{"compound": "an O vacancy near the interface of monoclinic HfO2(001) on amorphous SiO2", "system": "0.6 Å into the amorphous SiO2 from interface 2, at a site bonded to 1 Hf + 1 Si, Fermi level at the VBM of monoclinic HfO2, against O2 molecules", "method": "r2SCAN meta-GGA", "remark": "one site in one model; not converged with the cell's size; not checked against measurements", "formation energy for a defect charge of +2 [eV]": 0.10}
{"compound": "bond scission of adsorbed CH3CH that gives CH2CH* and H* on rhodium (211)", "method": "r²SCAN+rVV10//rev-vdW-DF2", "remark": "not checked against measurements; the slab's lower magnetic state isn't used", "reaction energy for separately adsorbed reactants and products [eV]": -0.31}
{"compound": "polar o-HfO2 with 12.5% of the cations replaced by B and 3.12% of the O sites left vacant as compensation", "system": "σ = 0, Hf28B4O62 SQS (one configuration), monodomain, direction 1 = longest axis, direction 3 = +P defined from the fluorite structure", "method": "DFT-LDA", "remark": "not checked against measurements", "elastic stiffness C44 [GPa]": 68, "elastic stiffness C55 [GPa]": 70, "elastic stiffness C66 [GPa]": 76}
{"compound": "isolated neutral Br–W atom pair", "system": "lowest state found, E(AB) − E(A) − E(B)", "method": "scalar-relativistic CCSD(T)", "remark": "not checked against measurements", "interaction energy at a separation of 0.6 Å [eV]": 1599.9, "interaction energy at a separation of 0.7 Å [eV]": 892.2, "interaction energy at a separation of 0.8 Å [eV]": 531.3, "interaction energy at a separation of 0.9 Å [eV]": 329.2, "interaction energy at a separation of 1 Å [eV]": 208.3}